First-principles data

HSE06 hybrid DFT predicts that Mg3La3PdIn2 in P-62m has a calculated Eg of 0.00 eV.
HSE06 hybrid DFT gives the (010) facet of CuAlSSe in Cc, #9 (3.8 Å film) a calculated Eg of 3.65 eV.
HSE06 hybrid DFT predicts that Co5PdHfGe4 in Amm2 has a calculated Eg of 0.00 eV.
DFT (PBEsol) gives CaBiAsO₆ in P312, #149 a calculated Eg of 1.62 eV.
DFT (PBEsol) predicts that the (110) facet of AgCuAl₃ in I4mm, #107 (11.9 Å film) has a calculated Eg of 0.00 eV.
HSE06+D3 predicts that a nanosheet of CaPS₃ in R3̄, #148 (4 layers) has a calculated Eg of 3.94 eV.
HSE06 hybrid DFT predicts that Zr4CrZn3 in P4/mmm has a calculated Eg of 0.00 eV.
r2SCAN+rVV10 gives the (110) facet of MgScIrNi in F4̄3m, #216 (8.8 Å film) a calculated Eg of 0.00 eV.
mBEEF gives BaIrO₂ in Cmcm, #63 a calculated Eg of 0.00 eV.
HSE06 hybrid DFT predicts that VPtPd6 in P4/mmm has a calculated Eg of 0.00 eV.
HSEsol predicts that a nanosheet of MnPt₃O₈ in R3̄m, #166 (2 layers) (remark: not the ground state) has a calculated Eg of 2.67 eV.
DFT-LDA gives the (112̄0) facet of CsBr₃ (cesium tribromide) in R3̄m, #166 (6.4 Å film) a calculated Eg of 2.06 eV.